Simulation summary

1. GeHfSiO6 (P1, No. 1): PBE (remark: doubtful: it includes the strain energy of another functional's geometry) GeSi2O6–GeHf2O6 mixing energy (C2 endmembers as reference) 3.640 meV per atom